r2SCAN meta-GGA predicts that LaMg4Cu2 intermetallic (Cmmm) has an electronic density of states at the Fermi level N(EF) of 0.58 per eV per atom. HSE06 hybrid DFT predicts that Cu3As (I-43d) has a calculated VBM–CBM gap of 0.00 eV. r2SCAN shifted to the HSE06 gap with spin–orbit coupling gives cesium sodium uranium oxide (CsNaU2O7) (P4/mmm) an ordinary index no at 589 nm (E ⊥ c) of 2.04 and a refractive index along the c axis at 589 nm of 2.02. r2SCAN+U+rVV10 predicts that FeGe2F6 (C2/c) has a θCW of -3.3 K. r2SCAN meta-GGA gives SrAu4Sn intermetallic (C2/m) an interband contribution to ε2 at 3 eV of 7.8 and an interband contribution to ε2 at 5 eV of 4.9. r2SCAN meta-GGA predicts that 6H-BaTcO3 (P63/mmc) has a Néel point of 806 K, a TMF of 1230 K, a θCW of -1090 K, a magnon bandwidth of 298 meV and a spin-wave velocity along the fastest direction of 96 km s⁻¹. r2SCAN+rVV10 predicts that barium oxide (Ba5O4) (I4/m) has a volume of 23.9 Å³ per atom. r2SCAN+rVV10 gives K2TcI2Br4 (C2/m) a Tc-projected spin moment magnitude from a calculation with spin-orbit coupling of 2.20 μ_B.